Computed values

## Cu2SiTe3 (Cc), interstitial H
the study of a defect (r2SCAN, against HSE06's band edges) results
defect's formation energy in mid-gap, under the growth that favours it: 1.08 eV

## AgCuZnSiTe4 (Pc), interstitial H
the study of a defect (r2SCAN, against HSE06's band edges) results
defect's formation energy in mid-gap, under the growth that favours it: 1.40 eV

## stannite copper zinc silicon selenide, H interstitial defect (H_i)
the study of a defect (r2SCAN, against HSE06's band edges) results
defect's formation energy in mid-gap, under the growth that favours it: 1.93 eV

## CdInF3 (P4/nmm), Na on Cd's site
the study of a defect (r2SCAN+rVV10, against HSE06's band edges) results
defect's formation energy in mid-gap, under the growth that favours it: 0.10 eV

## rock-salt barium monoxide (Fm-3m, #225), K substitutional on Ba (K_Ba)
the study of a defect (r2SCAN, against HSE06's band edges, with one trapped carrier's self-interaction removed) results
defect's formation energy in mid-gap, under the growth that favours it: -0.69 eV

## ordered Rb0.5Na0.5CuTe (P-3m1, #164), H interstitial defect (H_i)
the study of a defect (r2SCAN, against HSE06's band edges, with one trapped carrier's self-interaction removed) results
defect's formation energy in mid-gap, under the growth that favours it: 1.23 eV

## ordered HfNI0.5Br0.5 (P2_1/m, #11), C substitutional on N (C_N)
the study of a defect (r2SCAN+rVV10, against HSE06's band edges) results
defect's formation energy in mid-gap, under the growth that favours it: 2.02 eV

## MgAl6O10 (Cm, #8), Na interstitial defect (Na_i)
the study of a defect (r2SCAN, against HSE06's band edges) results
defect's formation energy in mid-gap, under the growth that favours it: -1.37 eV
mid-gap cost of interstitial Na from its element: -1.60 eV

## CuMg2AlTe4 (Pc, #7), Ni substitutional on Cu (Ni_Cu)
the study of a defect (r2SCAN+rVV10, against HSE06's band edges) results
defect's formation energy in mid-gap, under the growth that favours it: 0.84 eV

## La3Bi5O8I4Cl4 (Pmm2, #25), Pb substitutional on Bi (Pb_Bi)
the study of a defect (r2SCAN+rVV10, against HSE06's band edges) results
defect's formation energy in mid-gap, under the growth that favours it: 0.16 eV

## ordered SiTe1.25Se0.75 (I-4, #82), I substitutional on Te (I_Te)
the study of a defect (r2SCAN, against HSE06's band edges) results
defect's formation energy in mid-gap, under the growth that favours it: 1.54 eV

## 3R-indium monoselenide, H interstitial defect (H_i)
the study of a defect (r2SCAN+rVV10, against HSE06's band edges) results
defect's formation energy in mid-gap, under the growth that favours it: 1.78 eV

## Tl2CaSe2 (P-3m1, #164), H interstitial defect (H_i)
the study of a defect (r2SCAN+rVV10, against HSE06's band edges) results
defect's formation energy in mid-gap, under the growth that favours it: 1.40 eV

## PaOI3 (C2/m, #12), Zr substitutional on Pa (Zr_Pa)
the study of a defect (r2SCAN+rVV10, against HSE06's band edges, with one trapped carrier's self-interaction removed) results
defect's formation energy in mid-gap, under the growth that favours it: 0.76 eV

## SbAs2I9 (P3, #143), Ge substitutional on As (Ge_As)
the study of a defect (r2SCAN+rVV10, against HSE06's band edges, with one trapped carrier's self-interaction removed) results
defect's formation energy in mid-gap, under the growth that favours it: -0.08 eV

## B4As3S4 (P-3, #147), P substitutional on S (P_S)
the study of a defect (r2SCAN+rVV10, against HSE06's band edges) results
defect's formation energy in mid-gap, under the growth that favours it: 1.01 eV